DFT results

| Compound | Space group | System | Theory | Remark | Result |
|---|---|---|---|---|---|
| TaNbP4 | Cm | neutral Ta-on-Nb antisite, 36-atom cell | PBEsol | - | calculated gap between filled and empty levels 0.000 eV |
| Ga2InAs3 | P2_1 | Si atom occupying a Ga lattice site (site 1 of 2), site fraction 1/8 | PBEsol | - | calculated gap between filled and empty levels 0.000 eV |
| molybdenum(IV) selenide (MoSe2) | - | P atom occupying a Se lattice site in a sheet, 7.14% P doping | PBE0@PBE | - | calculated gap between filled and empty levels 1.074 eV |
| PdSeS | P2_1/c | neutral S vacancy defect, 24 atoms/cell | rev-vdW-DF2 | - | calculated gap between filled and empty levels 0.000 eV |
| Sn2TiS4Se2 | P3m1 | Al atom occupying a Sn lattice site (next to 3 S and 3 Se), 25% Al doping | SCAN | - | calculated gap between filled and empty levels 0.000 eV |
| ordered AlAs0.5Sb0.5 | C222 | neutral Sb vacancy defect (site 1 of 2), 24 atoms/cell | r2SCAN | - | calculated gap between filled and empty levels 0.000 eV |
| MoSeTe | P-6m2 | P atom occupying a Se lattice site, 25% P doping, -2.4% biaxial strain in the (0001) plane | rev-vdW-DF2 | - | calculated gap between filled and empty levels 0.000 eV |
| Cd3HgTe4 | R3m | Bi substituting for Te (site 4 of 4), 1 in 16 | PBEsol | doubtful: the moment doesn't fit the electron count, so bands are partly filled on this k-mesh | calculated gap between filled and empty levels 0.000 eV |
| SnGeSiN4 | Pm | Al atom occupying a Si lattice site (site 2 of 2), site fraction 1/4 | PBE+D3(BJ) | - | calculated gap between filled and empty levels 0.000 eV |
| cubic ruthenium ditelluride | - | neutral Ru vacancy defect, 24 atoms/cell | r2SCAN | - | calculated gap between filled and empty levels 0.000 eV |
| SnPbO2 | Pmm2 | neutral O vacancy defect (next to 1 Pb and 3 Sn), 24 atoms/cell | LDA | - | calculated gap between filled and empty levels 0.164 eV |
| In3Sb2As | P2_1 | neutral Sb-on-As antisite defect, 24 atoms/cell | HSE06+D3(BJ) | - | calculated gap between filled and empty levels 0.110 eV |
| PbSi5C6 | P3m1 | - | PBE | - | calculated gap between filled and empty levels 0.127 eV |
| ordered ZrS0.5SeTe0.5 | P3m1 | - | PBE | - | calculated gap between filled and empty levels 0.000 eV |
| SnSi3Ge4 | P-43m | Sb substituting for Sn, 1 in 4 | PBEsol | - | calculated gap between filled and empty levels 0.000 eV; calculated widest gap near the Fermi level 0.227 eV |
| elemental sulfur (S) | P3_121 | substitutional Sb dopant, site fraction 1/27 | HSE06@PBE | - | calculated gap between filled and empty levels 1.645 eV; net spin moment of the cell 1 μB; largest spin moment on one atom 0.290 μB |
| Sn3ZrSe8 | P-3m1 | S atom occupying a Se lattice site (next to 3 Sn), site fraction 1/24 | PBE+D3(BJ) | - | calculated gap between filled and empty levels 0.058 eV |
| VSeO4 | P2_1/c | neutral Se vacancy defect, 48 atoms/cell | HSEsol | - | calculated gap between filled and empty levels 1.817 eV; net spin moment of the cell 4 μB; largest spin moment on one atom 0.718 μB |
| ordered W0.5Mo0.5S1.5Te0.5 | P3m1 | As atom occupying a Te lattice site (next to 3 W), 16.7% As doping | PBE+D3(BJ) | - | calculated gap between filled and empty levels 0.000 eV |
| ordered In0.5Ga0.375Al0.125N | P3m1 | Pb atom occupying an In lattice site (site 2 of 4), site fraction 1/12 | LDA | - | calculated gap between filled and empty levels 0.000 eV |
| ordered Mo0.5W0.5STe | P3m1 | neutral Te vacancy defect (next to 3 Mo), 24 atoms/cell | PBE+D3(BJ) | - | calculated gap between filled and empty levels 0.000 eV |
| chalcopyrite CGSe | - | Te atom occupying a Se lattice site, site fraction 1/20 | LDA | - | calculated gap between filled and empty levels 0.023 eV |
| beta-trigermanium tetranitride | - | C atom occupying a N lattice site (site 1 of 2), site fraction 1/24 | B3LYP | - | calculated gap between filled and empty levels 2.730 eV; net spin moment of the cell 1 μB; largest spin moment on one atom 0.409 μB |
| ordered BaI0.25Cl1.75 | Pm | neutral H interstitial, 24 atoms/cell | PBE+D3 | - | calculated gap between filled and empty levels 1.640 eV |
| Tl3NbS2Se2 | Fmm2 | neutral S vacancy, 32-atom cell | PBE0 | - | calculated gap between filled and empty levels 1.837 eV; net spin moment of the cell 2 μB; largest spin moment on one atom 1.355 μB |
| TeSe | P3_221 | Sb atom occupying a Se lattice site, +1.6% biaxial strain in the (0001) plane, 1/12 doping | PBE+D3(BJ) | - | calculated gap between filled and empty levels 0.000 eV |
| ordered Hf0.5Zr0.5NiSn | R3m | neutral Ni-on-Sn antisite defect (site 1 of 2), 24 atoms/cell | LAK | - | calculated gap between filled and empty levels 0.000 eV |
| ordered MoS0.5Se0.5Te | Cm | neutral Te vacancy defect (site 4 of 4), 24 atoms/cell | PBE | - | calculated gap between filled and empty levels 0.000 eV |
| ordered W0.5Mo0.5SSe | P-6m2 | F atom occupying a S lattice site, site fraction 1/8 | HSE06+D3(BJ)-ATM | doubtful: the step to a band edge, which was taken from another method's bands, may not hold here | calculated gap between filled and empty levels 0.000 eV |
| Zn6S5Te | Cm | In atom occupying a Zn lattice site (site 5 of 6), site fraction 1/12 | HSEsol | - | calculated gap between filled and empty levels 0.000 eV |
| Pb3S2Se | P-1 | Br substituting for S (site 3 of 3), 1 in 12 | PBEsol | - | calculated gap between filled and empty levels 0.000 eV |
| ordered GeTe0.25Se0.75 | R3m | Sb atom occupying a Te lattice site, site fraction 1/4 | PBEsol | - | calculated gap between filled and empty levels 0.000 eV |